Calculated properties

Compound, Symmetry, System, Method, Remark, Result
hexagonal cobalt metal, "P6₃/mmc, #194", "(0001) cleavage through a layer of substitutional Pt on Co sites, 4.78 Pt per nm² or 1 per 4 primitive cells of the plane, neutral cell, cut between atomic planes 1.98 Å apart", r²SCAN on rescaled PBEsol geometries, not checked against measurements, energy per unit cross-sectional area to cleave into two relaxed surfaces 3.94 J m-2
Ni diffusion along the Rh(111)/Ti-terminated TiN(111) coincidence interface, -, "matched at 16:13 surface cells, rotated by 13.9°, TiN strained by -0.4% and -0.4%", PBEsol, the same calculation in r2SCAN missed its lab check; an idealized interface, energy difference between substitutional Ni and the most stable state of Ni there 0.00 eV
cubic zirconium(III) nitride, "Fm-3m, #225", "interstitial He diffusion, under 1 bar of He, as if the solution stayed dilute and no compound formed", RPBE + harmonic transition-state theory on rescaled r²SCAN geometries and vibrations, not checked against measurements, log₁₀[Φ/(atoms m⁻¹ s⁻¹)] at 100 °C -53.8; log₁₀[Φ/(atoms m⁻¹ s⁻¹)] at 400 °C -22.6; log₁₀[Φ/(atoms m⁻¹ s⁻¹)] at 800 °C -8.2
gaseous BCl3(NMe3), -, name: trichloro(trimethylamine)boron, binary-encounter-Bethe (BEB) theory on G0W0 levels//ωB97X-D3(BJ), not checked against measurements, electron energy at the ionization cross section maximum 71 eV